DFT results

isolated system of two neutral rubidium atoms, lowest-lying state found, unrestricted orbitals by scalar-relativistic PBE0 (remark: unlike r2SCAN's) → 2M_S at R = 1.3 Å 2
isolated neutral Si–Mn diatomic system, lowest-lying state found, unrestricted orbitals by scalar-relativistic CCSD(T) (remark: less sure, as one determinant describes the pair poorly; unlike r2SCAN's) → 2M_S at R = 1.2 Å 3
an isolated pair of neutral Ni atoms, lowest electronic state found, spin-unrestricted by scalar-relativistic r2SCAN → 2M_S at R = 1.4 Å 2, 2M_S at R = 1.5 Å 2, 2M_S at R = 1.6 Å 2, 2M_S at R = 1.8 Å 2, 2M_S at R = 2 Å 2
isolated neutral P–Sc diatomic system, lowest-lying state found, unrestricted orbitals by scalar-relativistic r2SCAN → 2M_S at R = 1.8 Å 0.00, 2M_S at R = 2 Å 0.00